[r2SCAN+rVV10] N-terminated δ-MoN-structured MoN(11−20)–Mo(110) interface: work of interfacial separation per unit area = 3.59 J/m^2, metal–substrate work of adhesion W_a (not exceeding 2σ_metal) = 3.59 J/m^2, equilibrium contact angle = 86.3 deg, separation between the metal and substrate slabs = 1.15 Å